formula; space group; case; theory; result
B3P2N; #156; -; DFT (PBEsol); minimum optical phonon frequency ω_min at the Γ point (imaginary modes negative) 136.7 cm⁻¹
Ti3Cu; #223; on the lattice of Ti3Au; N12; minimum optical phonon frequency ω_min at the Γ point (imaginary modes negative) 125.8 cm⁻¹
MgPtPdSi; #216; -; DFT (PBEsol); minimum optical phonon frequency ω_min at the Γ point (imaginary modes negative) 95.92 cm⁻¹
NbPtGa; #216; -; vdW-DF3-opt1; minimum optical phonon frequency ω_min at the Γ point (imaginary modes negative) 186.8 cm⁻¹
ZrNiGe; #189; -; MACE-MPA-0 (machine-learned potential); minimum optical phonon frequency ω_min at the Γ point (imaginary modes negative) 101.2 cm⁻¹
Y2InCu3O6; #12; at 4 GPa; DFT (r2SCAN); "minimum optical phonon frequency ω_min at the Γ point (imaginary modes negative) -27.50 cm⁻¹; average high-frequency dielectric constant 4.806; isotropically averaged refractive index n(λ → ∞) 2.192"
AgBiOSe; #129; -; r2SCAN+D3(BJ); minimum optical phonon frequency ω_min at the Γ point (imaginary modes negative) 35.03 cm⁻¹
Ca2PdO4; Cmmm; -; WC; minimum optical phonon frequency ω_min at the Γ point (imaginary modes negative) 128.0 cm⁻¹